DFT results

formula & space group & case & theory & result \\
\hline
Nb$_8$Ni & I4/mmm & (110) slab, 6.8 Å slab & r2SCAN+rVV10 & work function Φ 4.72 eV \\
RuRh$_2$Pt & I$\bar{4}$m2 & (100) slab, 3.8 Å slab & DFT (PBEsol) & work function Φ 5.42 eV \\
Mg6IrBi2 & P31m & neutral Bi-on-Mg antisite (9-fold site), 27-atom cell & HSE06 hybrid DFT & average DOS within approximately ±0.4 eV of the Fermi level 0.218 states/eV per atom \\
MgTa2O6 & P42/mnm & Co substituting for Mg, 1 in 4 & r2SCAN+rVV10 & substitution energy E$_{sub}$ 3.97 eV \\